We ran r²SCAN on EuMg2La (Fm-3m, No. 225) and found that its computed energy band gap is 0.00 eV.

When TaCrW (P-4m2, No. 115) is calculated with revTPSS, the computed energy band gap is 0.00 eV.

We ran HSE on ordered In1.5Ga1.5Al2P3Bi2 (Cm, No. 8) and found that its computed energy band gap is 0.00 eV.

When Y2Ni3AlGe4 (P-4m2, No. 115) is calculated with r²SCAN, the computed energy band gap is 0.00 eV.

We ran mBJ on Ag2SiSe3 (Cc, No. 9) (same cell size and shape as Ag2SiS3) and found that its computed energy band gap is 2.11 eV.

When Ag5Cu3 (I4mm, No. 107) (uniaxial [100] strain of -3%, laterally clamped) is calculated with HSE, the computed energy band gap is 0.00 eV.

We ran HISS on YIr2GeP (I4mm, No. 107) and found that its computed energy band gap is 0.00 eV.

We ran HSE on BaCuSn2 (Cmcm, No. 63) and found that its computed energy band gap is 0.00 eV.

We ran r²SCAN on Ta2HfC (P63/mmc, No. 194) (at 15 gigapascals) and found that its computed energy band gap is 0.00 eV.

We ran HSE on Si3CSe8 (C2, No. 5) and found that its computed energy band gap is 2.53 eV.

We ran HSEsol on ordered Mo0.75W0.25O3 (Cm, No. 8) (+1% isotropic strain within the (001) plane) and found that its computed energy band gap is 3.09 eV.

We ran r2SCAN+D3(BJ) on C24H20Si (P-421c, No. 114) (-0.5% isotropic strain within the (110) plane) and found that its computed energy band gap is 4.23 eV.

When β-Ge3N4 (P63/m) (+3% biaxial strain in the (11-20) plane, other dimensions held) is calculated with GLLB-SC, the computed energy band gap is 2.93 eV.

We ran HSE on FePS (P21/c) and found that its computed energy band gap is 1.32 eV. As measured, it has a band gap of 0.25 eV (arsenopyrite type, ceramic, thermal gap, from data above 500 K, resistivity versus temperature).

We ran HSE on CaCoS2O8 (C2/m) (+1% uniaxial strain along [100]) and found that its computed energy band gap is 4.96 eV.

We ran rev-vdW-DF2 on TiMo2TaO8 (P-6m2) and found that its computed energy band gap is 0.00 eV.